First-principles data

RPBE predicts that Si diffusion along the coincidence interface of Ru(0001) with Ti-terminated TiN(111) (16:13 coincidence cell, rotation angle 13.9°, TiN strained by 0.3% and 0.3%) (remark: the same calculation in r2SCAN missed its lab check; an idealized interface) has an energy barrier for migration along [21̄1̄0] of the pair formed by Si on a Ru site and a Ru vacancy of 1.92 eV and an energy barrier for migration along [011̄0] of the pair formed by Si on a Ru site and a Ru vacancy of 1.92 eV.